{"compound": "Cu2ZnSiS4", "space_group": "Pmn21", "method": "an optimally tuned hybrid (PBE-based)", "tuned share of exact exchange at short range [%]": 25.6, "spread of the Wannier function that it's tuned on [Å²]": 3.67}